{"compound": "O vacancy with added H and F near the interface of amorphous Al2O3 on amorphous InGaZnO4", "system": "0.4 Å into the a-Al2O3 from interface 2", "method": "HSE", "remark": "one site in one model; this method missed its lab check", "isotropic In-115 hyperfine coupling of the atom with the most spin (charge state +1) [MHz]": 6014.7}